[r2SCAN meta-GGA] Ir4Ag3 [I4/mmm]: volume = 16 A^3/atom
[r2SCAN meta-GGA] Ge8S3Se4Te [P4/mmm]: volume = 22 A^3/atom
[PBEsol+D3(BJ)] C12H9NOS2 [P21/c], at 2 GPa: orientationally averaged effective hole mass (harmonic average) = 1.468 m₀
[r2SCAN+rVV10] SnC2O4 [C2/c], -1% biaxial strain in the (001) plane (remark: doubtful): electron band mass = 4.28 m₀
[sX-LDA] AgGaSe2 [Ibam]: computed min. direct gap = 2.100 eV, orientationally averaged effective hole mass (harmonic average) = 0.729 m₀ [experiment: AgGaSe2 (I-42d): band gap 1.8 eV]
[r2SCANh] černýite (Cu2CdSnS4), +1% uniaxial strain along [100]: computed min. direct gap = 1.028 eV [experiment: unstrained Cu2CdSnS4 (stannite, I-42m): band gap 1.29 eV (direct)]
[HSE06 hybrid DFT] Al5BNP3As2 [Pm]: computed min. direct gap = 0.641 eV, orientationally averaged effective hole mass (harmonic average) = 0.381 m₀
[r2SCAN meta-GGA] PbCdSe2 [P4/mmm], on the lattice of PbHgSe2: electronic DOS in a window of about ±0.2 eV centered on the Fermi energy = 0.330 states/eV per atom
[r2SCAN meta-GGA] YLu2NbO7 [Cmcm]: theoretical density = 7.653 g/cm^3, average nearest-neighbor distance ⟨d_NN⟩ = 2.070 angstrom, a-axis lattice constant = 10.40 angstrom, length of lattice vector b = 7.259 angstrom, c lattice constant = 7.399 angstrom, average Y-site bond length (8 nearest neighbors) = 2.476 angstrom
[vdW-DF2] Nb2IrGe2 [P4/mbm]: electronic DOS in a window of about ±0.2 eV centered on the Fermi energy = 0.819 states/eV per atom
[MACE-MPA-0 (machine-learned potential)] Hf3Ta4TiSi4 [Amm2], +1% biaxial strain in the (001) plane: elastic strain energy = 3.306 meV atom⁻¹, direction-averaged in-plane stress σ_ip (positive for tension) = 3.077 GPa
[r2SCAN meta-GGA] NiSb2O6 [Cmmm]: theoretical density = 6.525 g/cm^3, average nearest-neighbor distance ⟨d_NN⟩ = 1.960 angstrom, a-axis lattice constant = 6.481 angstrom, length of lattice vector b = 6.669 angstrom, c lattice constant = 9.378 angstrom, average Sb-site bond length (6 nearest neighbors) = 2.000 angstrom
[HSE06+D3] ZrS3 [Cmcm], +1.5% uniaxial strain along [001], other dimensions held: computed E_gap = 2.0 eV [experiment: unstrained ZrS3 (ZrSe3 type, P21/m): optical gap 2.2 eV (optical absorption)]
[GGA-PBEsol] Sr2CdZnO2Se2 [P3m1] (remark: without LO-TO splitting): maximum zone-center phonon frequency (no LO-TO splitting) = 572 cm-1
[DFT-LDA] chalcopyrite CuAlSe2 [I-42d], +1.5% biaxial strain in the (100) plane: orientationally averaged effective hole mass (harmonic average) = 0.351 m₀, elastic strain energy = 2.433 meV atom⁻¹, direction-averaged in-plane stress σ_ip (positive for tension) = 1.205 GPa
[N12] LaBiO3 [C2/m]: volume = 18 A^3/atom
[SOGGA] BaZnGa2Al [I-4m2]: ΔH_f = -0.4 eV per atom
[GGA-PBEsol] Mg2AlSbN4 [Pmn21], +1.5% uniaxial strain along [001], other dimensions held: electron band mass = 0.21 m₀
[TASK] Ba2CdZnO2S2 [P3m1] (remark: doubtful): orientationally averaged effective hole mass (harmonic average) = 2.453 m₀
[SevenNet-l3i5 (machine-learned potential)] Mn6Co7 [R-3m]: ΔH_f = 0.1 eV per atom
[SevenNet-l3i5 (machine-learned potential)] MgHg4Se2Te3 [I-4m2]: G_H = 11.97 GPa, VRH Young's modulus = 32.42 GPa, elastic modulus C11 = 58.86 GPa, elastic modulus C12 = 21.54 GPa, elastic modulus C13 = 32.23 GPa, elastic modulus C33 = 44.29 GPa
[GGA-PBEsol] CoAu2Pd [P4/mmm]: ΔH_f = 0.1 eV per atom
[rev-vdW-DF2] V2Pt3S4Se6 [P3m1], -0.75% biaxial strain in the (0001) plane: magnetic moment = 0.2 μ_B/atom
[GGA-PBEsol] Zr2Ru3CoSi2Ge [Amm2]: volume = 15 A^3/atom